At the DFT (r2SCAN) level, Ge2Au2Te5 (P-3m1) (P-3m1 order with 29% unlike pairs) shows a density of states N(E) averaged over approximately EF ± 0.4 eV of 0.434 states/eV per atom. According to DFT (LDA), HfV3Si8 (Amm2) has a density of states N(E) averaged over approximately EF ± 0.4 eV of 0.542 states/eV per atom. At the DFT-PBEsol level, Pd8In3Bi (P-6m2) shows a density of states N(E) averaged over approximately EF ± 0.4 eV of 0.453 states/eV per atom. According to r2SCAN+rVV10, pyrite-type PdSe2 (+1.5% biaxial strain in the (001) plane) has a density of states N(E) averaged over approximately EF ± 0.4 eV of 0.555 states/eV per atom.